Formula & Symmetry & System & Theory & Result \\
\hline
hafnium tritelluride & P2_1/m & Ta substitutional on Hf (Ta(Hf)), 1 out of 8 & vdW-DF3-opt1 & density of states within about 0.4 eV of the Fermi energy 0.295 states/eV per atom \\
Pt2Al & I4/mmm & neutral Al vacancy, 27-atom cell & r2SCAN & density of states within about 0.4 eV of the Fermi energy 0.360 states/eV per atom \\
Ti2SiN & P6_3/mmc & neutral Ti vacancy defect (Vac(Ti)), 32-site supercell & r2SCAN & density of states within about 0.4 eV of the Fermi energy 0.408 states/eV per atom \\
Sr2Pd4In3Ga & P-4m2 & Ca substitutional on Sr (Ca(Sr)), 1 out of 8 & r2SCAN & density of states within about 0.4 eV of the Fermi energy 0.458 states/eV per atom \\
Mg3IrCu2 & P-3m1 & - & HSEsol & density of states within about 0.4 eV of the Fermi energy 0.256 states/eV per atom \\
Ba2Ir2BSn2 & C2/m & Ni substitutional on Ir (Ni(Ir)), 1 out of 8 & PBEsol & density of states within about 0.4 eV of the Fermi energy 0.470 states/eV per atom \\
LaPt4Zn & F-43m & neutral La vacancy, 24-atom cell & r²SCAN+SOC & density of states within about 0.4 eV of the Fermi energy 0.611 states/eV per atom \\
Hf4RhAu & P4/mmm & Y substituting for Hf (13-fold site), 1 in 16 & rev-vdW-DF2 & density of states within about 0.4 eV of the Fermi energy 0.702 states/eV per atom \\
WPd4 & R-3m & neutral interstitial H atom (H(i)), 35-site supercell & r2SCAN & density of states within about 0.4 eV of the Fermi energy 0.993 states/eV per atom \\
Mg2YGa4 & C2/c & - & GAM & density of states within about 0.4 eV of the Fermi energy 0.410 states/eV per atom \\
iron monoboride & Cmcm & - & AM05 & density of states within about 0.4 eV of the Fermi energy 0.773 states/eV per atom; spin polarisation of the electronic states near the Fermi level -48.17 % \\
Ba2Au4AlGe3 & P-4m2 & neutral Ba self-interstitial (Ba(i)), 30-site supercell & MS0 & density of states within about 0.4 eV of the Fermi energy 0.418 states/eV per atom \\
Ti6NO & R-3 & F substitutional on O (F(O)), 1 out of 4 & HSE06 & density of states within about 0.4 eV of the Fermi energy 0.358 states/eV per atom \\
Y3Si & Pnma & neutral Si vacancy defect (Vac(Si)), 32-site supercell & HSEsol & density of states within about 0.4 eV of the Fermi energy 0.866 states/eV per atom \\
Cu6InO8Cl & Fm-3m & neutral interstitial He atom (He(i)), 32-site supercell & r2SCAN & density of states within about 0.4 eV of the Fermi energy 0.447 states/eV per atom \\
Li2ScMnS4 & P2/m & - & HSE12s & density of states within about 0.4 eV of the Fermi energy 0.126 states/eV per atom; spin polarisation of the electronic states near the Fermi level 98.63 %; largest single-site spin moment (m_max) 4.247 μ_B \\